Simulation summary

Q: What does harmonic transition-state theory on optB88-vdW//rev-vdW-DF2 give for the NH₂NH* fragmentation step giving NH₂* + NH* on a TiN(100) slab with an N/Ti mixed termination (remark: the same calculation in rev-vdW-DF2 missed its lab check on barriers)?
A: The log10(k_f/s⁻¹) at 200 °C is 5.8, the log10(k_f/s⁻¹) at 300 °C is 7.2, the log10(k_f/s⁻¹) at 400 °C is 8.2 and the log10 of the site-normalized backward rate constant in s⁻¹ at unit coverages, 300 °C is -1.9.

Q: What does harmonic transition-state theory on RPBE//rev-vdW-DF2 give for SiIN(CH₃)₂* decomposition to N(CH₃)₂* and SiI* over the Si-terminated (210) facet of TiSi (lattice parameters ordered b < c < a)?
A: The log10(k_f/s⁻¹) at 200 °C is 5.5, the log10(k_f/s⁻¹) at 300 °C is 6.9, the log10(k_f/s⁻¹) at 400 °C is 7.9 and the log10 of the site-normalized backward rate constant in s⁻¹ at unit coverages, 300 °C is 11.2.

Task: estimate the harmonic transition-state theory on RPBE//rev-vdW-DF2 result for the elementary step SiI₃N(C(CH₃)(NCH₃))(CH₃)* → SiI₃* + Me-amd* on the silicon-terminated (111) surface of NiSi₂ (Me-amd: N,N'-dimethylacetamidinate) (remark: a lower, chelated state may have been missed; only an estimate, as no saddle converged; the reactant is unbound in this method, so this means little).
Answer: log10(k_f/s⁻¹) at 200 °C 13.0, log10(k_f/s⁻¹) at 300 °C 13.1 and log10(k_f/s⁻¹) at 400 °C 13.1

Task: estimate the harmonic transition-state theory on RPBE//rev-vdW-DF2 result for SiBr₃CH₃* dissociation to SiBr₃* and CH₃* on the silicon-terminated (021) surface of C49-phase TiSi₂ (a < c < b setting) (remark: the reactant is unbound in this method, so this means little).
Answer: log10(k_f/s⁻¹) at 200 °C -5.7, log10(k_f/s⁻¹) at 300 °C -2.3 and log10(k_f/s⁻¹) at 400 °C 0.0

Q: What does harmonic transition-state theory on RPBE//rev-vdW-DF2 give for Al(CH₃)₃F(a) + MoO₂F(a) → Al(CH₃)₂F(a) + MoO₂(CH₃)F(a) on a Mo(110) surface (remark: close to its periodic image, so may depend on the cell's size; only an estimate, as no saddle converged)?
A: The log₁₀(k_1/s⁻¹), forward step, per site with θ = 1 for each adsorbed reactant, T = 200 °C is 8.4, the log₁₀(k_1/s⁻¹), forward step, per site with θ = 1 for each adsorbed reactant, T = 300 °C is 8.9 and the log₁₀(k_1/s⁻¹), forward step, per site with θ = 1 for each adsorbed reactant, T = 400 °C is 9.3.

Task: estimate the harmonic transition-state theory on RPBE//rev-vdW-DF2 result for the reaction CH₂C(O)CHCCHCH* + O* → CH₂C(O)CHCCHC* + OH* on the Rh(111) surface.
Answer: log₁₀(k_1/s⁻¹), forward step, per site with θ = 1 for each adsorbed reactant, T = 200 °C -2.5, log₁₀(k_1/s⁻¹), forward step, per site with θ = 1 for each adsorbed reactant, T = 300 °C 0.3, log₁₀(k_1/s⁻¹), forward step, per site with θ = 1 for each adsorbed reactant, T = 400 °C 2.2 and log10 of the site-normalized backward rate constant in s⁻¹ at unit coverages, 300 °C 3.1

Q: What does harmonic transition-state theory on RPBE//rev-vdW-DF2 give for the reaction N(CH3)3* + O* → CH3N(CH2)CH3* + OH* on W(110)?
A: The log₁₀(k_1/s⁻¹), forward step, per site with θ = 1 for each adsorbed reactant, T = 200 °C is -3.0, the log₁₀(k_1/s⁻¹), forward step, per site with θ = 1 for each adsorbed reactant, T = 300 °C is -0.3, the log₁₀(k_1/s⁻¹), forward step, per site with θ = 1 for each adsorbed reactant, T = 400 °C is 1.6 and the log10 of the site-normalized backward rate constant in s⁻¹ at unit coverages, 300 °C is 5.1.

Q: What does harmonic transition-state theory on optB88-vdW//rev-vdW-DF2 give for the reaction CH3CHCH2* → CH2CHCH2* + H* on Co/Si-terminated CoSi(100) (remark: the same calculation in rev-vdW-DF2 missed its lab check on barriers)?
A: The log10(k_f/s⁻¹) at 200 °C is 6.0, the log10(k_f/s⁻¹) at 300 °C is 7.1, the log10(k_f/s⁻¹) at 400 °C is 7.8, the log10 of the site-normalized backward rate constant in s⁻¹ at unit coverages, 300 °C is 7.9 and the reactive sticking coefficient at 300 °C (log10) is -0.1.

Task: estimate the harmonic transition-state theory on r²SCAN+rVV10//rev-vdW-DF2 result for CH₃CCHCCH₃* → CH₃CCHCCH₂* + H* on Al/Rh-terminated RhAl(110) (remark: the same calculation in rev-vdW-DF2 missed its lab check on barriers).
Answer: log10(k_f/s⁻¹) at 200 °C 10.6, log10(k_f/s⁻¹) at 300 °C 10.7, log10(k_f/s⁻¹) at 400 °C 10.8 and log10 of the site-normalized backward rate constant in s⁻¹ at unit coverages, 300 °C 7.7

Q: What does harmonic transition-state theory on optB88-vdW//rev-vdW-DF2 give for the elementary step *SiCl₂OC(CH₃)(CHC(CH₃)(O)) → *SiClOC(CH₃)(CHC(CH₃)(O)) + *Cl on the Si termination of IrSi(011) (cell axes b < a < c) (remark: the same calculation in rev-vdW-DF2 missed its lab check on barriers)?
A: The log10(k_f/s⁻¹) at 200 °C is 11.0, the log10(k_f/s⁻¹) at 300 °C is 11.3, the log10(k_f/s⁻¹) at 400 °C is 11.5 and the log10 of the site-normalized backward rate constant in s⁻¹ at unit coverages, 300 °C is 2.7.

Q: What does harmonic transition-state theory on rev-vdW-DF2 give for the reaction cyclo[C(CH3)(NCH3)N(CH3)SiH]* → SiHC(CH3)(NCH3)2* on Ir(111) (remark: this method missed its lab check on barriers; a bond is so stretched that an adsorbate may be little more than its pieces; only an estimate, as no saddle converged; a reactant or product has no intact minimum; further bonds break past the saddle)?
A: The log10(k_f/s⁻¹) at 200 °C is -1.0, the log10(k_f/s⁻¹) at 300 °C is 1.2 and the log10(k_f/s⁻¹) at 400 °C is 2.7.

Task: estimate the harmonic transition-state theory on optB88-vdW//rev-vdW-DF2 result for the reaction NH3* + I* → NH2* + HI* on Al/Ni-terminated NiAl(110) (remark: the same calculation in rev-vdW-DF2 missed its lab check on barriers).
Answer: log₁₀(k_1/s⁻¹), forward step, per site with θ = 1 for each adsorbed reactant, T = 200 °C -6.7, log₁₀(k_1/s⁻¹), forward step, per site with θ = 1 for each adsorbed reactant, T = 300 °C -3.5, log₁₀(k_1/s⁻¹), forward step, per site with θ = 1 for each adsorbed reactant, T = 400 °C -1.2 and log10 of the site-normalized backward rate constant in s⁻¹ at unit coverages, 300 °C 8.4

Q: What does harmonic transition-state theory on rev-vdW-DF2 give for the reaction BF* + H* → HF* + B* on Ru(0001) (remark: this method missed its lab check on barriers)?
A: The log₁₀(k_1/s⁻¹), forward step, per site with θ = 1 for each adsorbed reactant, T = 200 °C is -12.8, the log₁₀(k_1/s⁻¹), forward step, per site with θ = 1 for each adsorbed reactant, T = 300 °C is -8.2, the log₁₀(k_1/s⁻¹), forward step, per site with θ = 1 for each adsorbed reactant, T = 400 °C is -5.0 and the log10 of the site-normalized backward rate constant in s⁻¹ at unit coverages, 300 °C is 9.7.

Task: estimate the harmonic transition-state theory on r²SCAN+rVV10//rev-vdW-DF2 result for the reaction Al(N(CH3)2)(Me-amd)* → Al(Me-amd)* + N(CH3)2* on Al-terminated RuAl(100) (Me-amd: N,N'-dimethylacetamidinate) (remark: the same calculation in rev-vdW-DF2 missed its lab check on barriers).
Answer: log10(k_f/s⁻¹) at 200 °C 2.1, log10(k_f/s⁻¹) at 300 °C 4.2, log10(k_f/s⁻¹) at 400 °C 5.7 and log10 of the site-normalized backward rate constant in s⁻¹ at unit coverages, 300 °C 11.3

Task: estimate the harmonic transition-state theory on r²SCAN+rVV10//rev-vdW-DF2 result for SiFCH₃* → CH₃* + SiF* over Ni-terminated δ-Ni₂Si (100) (b < a < c) (remark: the same calculation in rev-vdW-DF2 missed its lab check on barriers).
Answer: log10(k_f/s⁻¹) at 200 °C 6.2, log10(k_f/s⁻¹) at 300 °C 7.4, log10(k_f/s⁻¹) at 400 °C 8.3 and log10 of the site-normalized backward rate constant in s⁻¹ at unit coverages, 300 °C 11.1

Q: What does harmonic transition-state theory on r²SCAN+rVV10//rev-vdW-DF2 give for the formation of Al(CH₃CH(CH₂)CH₃)F* and F* from Al(CH₃CH(CH₂)CH₃)F₂* on the Al-terminated (110) facet of γ-phase TiAl (remark: the same calculation in rev-vdW-DF2 missed its lab check on barriers; the slab's lower magnetic state isn't used)?
A: The log10(k_f/s⁻¹) at 200 °C is 5.5, the log10(k_f/s⁻¹) at 300 °C is 6.8, the log10(k_f/s⁻¹) at 400 °C is 7.8, the log10 of the site-normalized backward rate constant in s⁻¹ at unit coverages, 300 °C is 10.7 and the reactive sticking coefficient at 300 °C (log10) is 0.0.

Task: estimate the harmonic transition-state theory on RPBE//rev-vdW-DF2 result for CH₃CH₂CH₂* → CH₃CH₂CH* + H* on Ni/Si-terminated NiSi(111) (remark: the barrier may be too low, as DFT didn't follow the whole path).
Answer: log10(k_f/s⁻¹) at 200 °C -1.6, log10(k_f/s⁻¹) at 300 °C 0.9, log10(k_f/s⁻¹) at 400 °C 2.7 and log10 of the site-normalized backward rate constant in s⁻¹ at unit coverages, 300 °C 3.5

Q: What does harmonic transition-state theory on r²SCAN+rVV10//rev-vdW-DF2 give for the reaction CH₃C(O)CHC(O)CH₂O* + O* → CH₃C(O)CHC(O)CHO* + OH* on the Cu(111) surface (remark: the same calculation in rev-vdW-DF2 missed its lab check on barriers)?
A: The log₁₀(k_1/s⁻¹), forward step, per site with θ = 1 for each adsorbed reactant, T = 200 °C is 4.9, the log₁₀(k_1/s⁻¹), forward step, per site with θ = 1 for each adsorbed reactant, T = 300 °C is 6.3, the log₁₀(k_1/s⁻¹), forward step, per site with θ = 1 for each adsorbed reactant, T = 400 °C is 7.3 and the log10 of the site-normalized backward rate constant in s⁻¹ at unit coverages, 300 °C is 3.5.

Q: What does harmonic transition-state theory on optB88-vdW//rev-vdW-DF2 give for the reaction HCl* → Cl* + H* on Mo/N-terminated β-Mo2N(001) (remark: the same calculation in rev-vdW-DF2 missed its lab check on barriers)?
A: The log10(k_f/s⁻¹) at 200 °C is 11.4, the log10(k_f/s⁻¹) at 300 °C is 11.4, the log10(k_f/s⁻¹) at 400 °C is 11.5, the log10 of the site-normalized backward rate constant in s⁻¹ at unit coverages, 300 °C is -5.0 and the reactive sticking coefficient at 300 °C (log10) is 0.0.

Task: estimate the harmonic transition-state theory on rev-vdW-DF2 result for the reaction CHNC(CH3)NC* + O* → CNC(CH3)NC* + OH* on Co(0001) (remark: this method missed its lab check on barriers).
Answer: log₁₀(k_1/s⁻¹), forward step, per site with θ = 1 for each adsorbed reactant, T = 200 °C 3.9, log₁₀(k_1/s⁻¹), forward step, per site with θ = 1 for each adsorbed reactant, T = 300 °C 5.7, log₁₀(k_1/s⁻¹), forward step, per site with θ = 1 for each adsorbed reactant, T = 400 °C 7.0 and log10 of the site-normalized backward rate constant in s⁻¹ at unit coverages, 300 °C 2.4

Task: estimate the harmonic transition-state theory on RPBE//rev-vdW-DF2 result for the splitting of C₂H₅* into CH₃* and CH₂* on the CoSi₂(111) surface with silicon as the outermost layer.
Answer: log10(k_f/s⁻¹) at 200 °C -6.2, log10(k_f/s⁻¹) at 300 °C -3.0, log10(k_f/s⁻¹) at 400 °C -0.6 and log10 of the site-normalized backward rate constant in s⁻¹ at unit coverages, 300 °C -1.0

Q: What does harmonic transition-state theory on rev-vdW-DF2 give for the reaction Hf(N(CH3)2)(NH)* + H* → Hf(NH)* + HN(CH3)2* on Hf/N-terminated HfN(100) (remark: this method missed its lab check on barriers; the program warned about an electronic state; the saddle is only one stage's, and another may be higher; DFT didn't follow the whole path)?
A: The log₁₀(k_1/s⁻¹), forward step, per site with θ = 1 for each adsorbed reactant, T = 200 °C is -11.5, the log₁₀(k_1/s⁻¹), forward step, per site with θ = 1 for each adsorbed reactant, T = 300 °C is -7.0, the log₁₀(k_1/s⁻¹), forward step, per site with θ = 1 for each adsorbed reactant, T = 400 °C is -3.9 and the log10 of the site-normalized backward rate constant in s⁻¹ at unit coverages, 300 °C is 7.1.

Q: What does harmonic transition-state theory on rev-vdW-DF2 give for *SiClF → *SiCl + *F on NbSi₂(10-12) (Si-terminated) (remark: this method missed its lab check on barriers; the surface itself rearranges)?
A: The log10(k_f/s⁻¹) at 200 °C is 7.8, the log10(k_f/s⁻¹) at 300 °C is 8.6, the log10(k_f/s⁻¹) at 400 °C is 9.1 and the log10 of the site-normalized backward rate constant in s⁻¹ at unit coverages, 300 °C is 5.8.

Task: estimate the harmonic transition-state theory on rev-vdW-DF2 result for the surface reaction HCN(a) → CN(a) + H(a) on the Si termination of hexagonal MoSi₂(10-11) (remark: this method missed its lab check on barriers; the surface itself rearranges; no saddle, as the path falls straight to the products).
Answer: log10(k_f/s⁻¹) at 200 °C 2.3, log10(k_f/s⁻¹) at 300 °C 4.5, log10(k_f/s⁻¹) at 400 °C 6.1, log10 of the site-normalized backward rate constant in s⁻¹ at unit coverages, 300 °C 5.8 and reactive sticking coefficient at 300 °C (log10) 0.0

Q: What does harmonic transition-state theory on r²SCAN+rVV10//rev-vdW-DF2 give for the Ni(111) surface reaction cyclo[CH₂CH₂CHCHCH]* → HCp* + H* (HCp = cyclopentadiene) (remark: the same calculation in rev-vdW-DF2 missed its lab check on barriers)?
A: The log10(k_f/s⁻¹) at 200 °C is 9.7, the log10(k_f/s⁻¹) at 300 °C is 10.2, the log10(k_f/s⁻¹) at 400 °C is 10.6 and the log10 of the site-normalized backward rate constant in s⁻¹ at unit coverages, 300 °C is 7.2.

Task: estimate the harmonic transition-state theory on r²SCAN+rVV10//rev-vdW-DF2 result for the CH₂C* → CH₂* + C* reaction on aluminum-terminated θ-CuAl₂(001) (remark: the same calculation in rev-vdW-DF2 missed its lab check on barriers).
Answer: log10(k_f/s⁻¹) at 200 °C -6.7, log10(k_f/s⁻¹) at 300 °C -3.3, log10(k_f/s⁻¹) at 400 °C -0.8 and log10 of the site-normalized backward rate constant in s⁻¹ at unit coverages, 300 °C -4.9

Q: What does harmonic transition-state theory on RPBE//rev-vdW-DF2 give for the reaction Sc(cyclo[CCHCHCHCH])Cp2* → ScCp2* + cyclo[CCHCHCHCH]* on Al/Sc-terminated Al3Sc(111) (remark: the surface itself rearranges)?
A: The log10(k_f/s⁻¹) at 200 °C is 5.6, the log10(k_f/s⁻¹) at 300 °C is 6.8, the log10(k_f/s⁻¹) at 400 °C is 7.6 and the log10 of the site-normalized backward rate constant in s⁻¹ at unit coverages, 300 °C is 7.3.

Q: What does harmonic transition-state theory on RPBE//rev-vdW-DF2 give for the reaction MoH2Cp2* + H* → MoHCp2* + H2* on Si-terminated Mo3Si(110)?
A: The log₁₀(k_1/s⁻¹), forward step, per site with θ = 1 for each adsorbed reactant, T = 200 °C is 11.7, the log₁₀(k_1/s⁻¹), forward step, per site with θ = 1 for each adsorbed reactant, T = 300 °C is 12.0, the log₁₀(k_1/s⁻¹), forward step, per site with θ = 1 for each adsorbed reactant, T = 400 °C is 12.3 and the log10 of the site-normalized backward rate constant in s⁻¹ at unit coverages, 300 °C is 9.3.

Task: estimate the harmonic transition-state theory on rev-vdW-DF2 result for CH₃O* → HCHO* + H* on Al/Ir-terminated IrAl(110) (remark: this method missed its lab check on barriers).
Answer: log10(k_f/s⁻¹) at 200 °C 3.6, log10(k_f/s⁻¹) at 300 °C 5.1, log10(k_f/s⁻¹) at 400 °C 6.2 and log10 of the site-normalized backward rate constant in s⁻¹ at unit coverages, 300 °C 4.7

Task: estimate the harmonic transition-state theory on RPBE//rev-vdW-DF2 result for *AlBrI → *AlI + *Br on Al₃Ti(110) (Al-terminated).
Answer: log10(k_f/s⁻¹) at 200 °C 9.1, log10(k_f/s⁻¹) at 300 °C 9.7, log10(k_f/s⁻¹) at 400 °C 10.1 and log10 of the site-normalized backward rate constant in s⁻¹ at unit coverages, 300 °C 11.7

Q: What does harmonic transition-state theory on RPBE//rev-vdW-DF2 give for the reaction SiBr* → Br* + Si* on Si-terminated tetragonal WSi2(112)?
A: The log10(k_f/s⁻¹) at 200 °C is 9.9, the log10(k_f/s⁻¹) at 300 °C is 10.4, the log10(k_f/s⁻¹) at 400 °C is 10.7 and the log10 of the site-normalized backward rate constant in s⁻¹ at unit coverages, 300 °C is 4.7.

Task: estimate the harmonic transition-state theory on optB88-vdW//rev-vdW-DF2 result for SiClN(CH₃)₂* → SiN(CH₃)₂* + Cl* on Ru/Si-terminated RuSi(110) with the CsCl structure (remark: the same calculation in rev-vdW-DF2 missed its lab check on barriers).
Answer: log10(k_f/s⁻¹) at 200 °C 5.5, log10(k_f/s⁻¹) at 300 °C 7.1, log10(k_f/s⁻¹) at 400 °C 8.2 and log10 of the site-normalized backward rate constant in s⁻¹ at unit coverages, 300 °C 11.0